Computed values

Ge7Si7C2 (P1), tin replacing silicon (site 2 of 7), site fraction 1/14 by rev-vdW-DF2 (remark: doubtful: it includes the strain energy of another functional's geometry) → substitution energy E_sub 0.74 eV